Formula	Symmetry	Case	Theory	Remark	Result	experimental value
δ′-Ti2N	-	+1.5% equibiaxial strain in (001)	GGA-PBE	-	D(E) averaged from about 0.2 eV below to about 0.2 eV above EF 0.458 states/eV per atom	-
Al1 C3 Ti4	P63/mmc	-	GGA-PBE	-	D(E) averaged from about 0.4 eV below to about 0.4 eV above EF 0.290 states/eV per atom	-
Fe3 Mn1 Ni4	P2/m	-	GGA-PBEsol	-	minimum distance from Mn to its nearest neighbors 2.462 Å; first-shell Mn bond distance (max.) 2.487 Å	-
rock-salt BaS	-	-	HSE06@PBE	-	computed electronic band gap 3.12 eV	band gap = 4.0 eV
Nb1 O6 Pb2 Sc1	Amm2	-	GGA-PBEsol	without LO-TO splitting	highest-frequency Γ mode without LO–TO splitting 733 cm^-1	-
As1 Ga2 In4 P5	Pm	-	PET-OMAD-S (machine-learned potential)	without LO-TO splitting	highest-frequency Γ mode without LO–TO splitting 348 cm^-1	-
Re1 Te4 W1	Pm	-	PBE+D3(BJ)	-	length of lattice vector a 6.250 Å; lattice parameter b 3.424 Å; length of lattice vector c 13.74 Å; density ρ 9.943 g/cc; mean nearest-neighbour distance 2.698 Å; angle β between the conventional lattice vectors a and c 90.12 °	-
Ba5 O15 Ti4 V1	Cmmm	-	PBE+U	-	highest spin moment of any atom 1.100 μ_B	-